First-principles data

Compound, Space group, Theory, Reflectance (450 nm) [%], Reflectance (550 nm) [%], Reflectance (633 nm) [%], Reflectance (650 nm) [%]
monoclinic Pt2Ag4Au5, #12, r2SCAN, 54, 63, 68, 69
tetragonal TaW2Mo3, #123, r2SCAN, 56, 53, 58, 59
tetragonal Y2Rh3IrSi4, #115, r2SCAN, 44, 48, 48, 49
orthorhombic Y3Zn, #71, r2SCAN, 53, 50, 50, 50
hexagonal Mg3Ru2PtSn3, #189, r2SCAN, 41, 43, 46, 47
tetragonal ScCuIn5, #123, r2SCAN, 67, 67, 68, 67
monoclinic Ca5Pt2Sn5, #12, r2SCAN, 50, 43, 38, 39
tetragonal LaPd4In8, #139, r2SCAN, 54, 60, 60, 62
orthorhombic Ca4Ag3In, #25, r2SCAN, 61, 68, 68, 69
tetragonal Hf2TaCo, #123, r2SCAN, 49, 56, 62, 62
hexagonal Mo2GeB, #194, r2SCAN, 43, 48, 56, 57
tetragonal Ag2In2Bi, #127, r2SCAN, 80, 82, 80, 80
Hf2TiNi9, P4/mmm, r2SCAN, 62, 64, 65, 64
Sc3Mg2Zr, P4/mmm, r2SCAN, 54, 53, 58, 59
tetragonal Ca2Pd4GaAs3, #115, r2SCAN, 34, 57, 63, 64
tetragonal LaAgZnGe2, #119, r2SCAN, 53, 50, 48, 49
orthorhombic Pd2GeSb, #26, r2SCAN, 56, 57, 59, 59
orthorhombic Ag6SnSb, #25, r2SCAN, 63, 65, 64, 63
orthorhombic La2CoAu, #38, r2SCAN, 52, 55, 61, 61
rhombohedral MgAuZnGa, #160, r2SCAN, 57, 61, 64, 65
Zn3Al2, R-3m, r2SCAN, 89, 87, 84, 83
tetragonal Ca2Pt3GaAl4, #115, r2SCAN, 64, 70, 69, 69
Ta5VSb2, P-4m2, r2SCAN, 54, 55, 56, 56
orthorhombic CaCoGe2, #63, r2SCAN, 43, 40, 42, 43
monoclinic La4RhPS2, #10, r2SCAN+rVV10, 36, 32, 34, 33
Cu5Zn2Ga2, C2/m, r2SCAN, 55, 62, 73, 75
Ba3Mg3Ag8, Immm, r2SCAN, 67, 68, 70, 70
orthorhombic Y4PdSn8, #25, r2SCAN, 52, 55, 55, 56
tetragonal Fe6GaSi, #123, r2SCAN, 52, 52, 53, 53
hexagonal SrPtSb, #187, r2SCAN+rVV10, 41, 40, 50, 51
IrInGe, P4/nmm, r2SCAN, 46, 45, 55, 60
Mg2Cu4Zn3, C2/m, r2SCAN, 62, 56, 63, 66